Calculated properties

[r2SCAN+rVV10] CrNpSe4 [P2/m]: minimum Cr–Se interatomic distance = 2.54 angstrom, minimum Np–Se interatomic distance = 2.70 angstrom